First-principles data

Formula & Space group & Case & Functional & Calculated lowest direct bandgap [eV] \\
\hline
Rb2AuH5 & I4mm & +1.2% biaxial strain in the (001) plane & GW (G₀W₀@r²SCAN) & 3.778 \\
SrLaSbS & R3m & - & HSE06 & 1.159 \\